Computed values

C$_{12}$H$_9$FN$_2$O [No. 9] was studied in HSE06, where its calculated direct gap E$_g$^dir equals 3.96 eV and its calculated electronic band gap E$_g$ with SOC included equals 3.95 eV. Within r²SCAN with spin–orbit coupling, LiSc$_5$S$_8$ [No. 216] is found to have a r2SCAN band gap with spin-orbit coupling of 2.06 eV. Within r2SCAN, MoNiIr [No. 11] is found to have an imaginary part of the interband dielectric function at 3 eV of 31 and an imaginary part of the interband dielectric function at 5 eV of 11. Y$_2$Co$_3$Ni [No. 166] was studied in r2SCAN, where its average QTAIM charge of Y equals 1.47 e, its average QTAIM charge of Co equals -0.68 e and its average QTAIM charge of Ni equals -0.90 e. Within r2SCAN, La$_2$CoCuN [No. 123] is found to have an average QTAIM charge of La of 1.40 e, an average QTAIM charge of Co of -0.06 e, an average QTAIM charge of Cu of -1.15 e and an average QTAIM charge of N of -1.60 e. Within HSE06, TaTcIrGa [No. 216] is found to have a calculated band-gap energy of 0.20 eV. NaMnVCl$_6$ [No. 163] was studied in r²SCAN+U, where its average electron effective mass equals 4.50 mₑ. Cl$_{6}$LiTbTl$_{2}$ [P2$_{1}$/c, #14] was studied in r²SCAN+rVV10, where its m$_e$* (16° from [001]) equals 0.53 mₑ, its electron effective mass m* along a direction tilted 16° from the reciprocal axis a* equals 0.82 mₑ and its electron effective mass along b equals 0.83 mₑ. Within r2SCAN, Ca$_2$PdCu$_4$As$_3$ [No. 115] is found to have an average QTAIM charge of Ca of 1.44 e, an average QTAIM charge of Pd of -0.48 e, an average QTAIM charge of Cu of 0.04 e and an average QTAIM charge of As of -0.85 e. Within HSE06, Lu$_2$PoS$_2$ [No. 71] is found to have a calculated band-gap energy of 2.05 eV. Within r²SCAN+rVV10, NbOBr$_2$ [No. 5] is found to have a ΔE$_f$ of -1.78 eV atom⁻¹. Within r²SCAN+U, InMoO$_4$ [No. 164] is found to have an in-plane (ab) hole effective mass of 10 mₑ and a hole effective mass along [001] of 1.5 mₑ.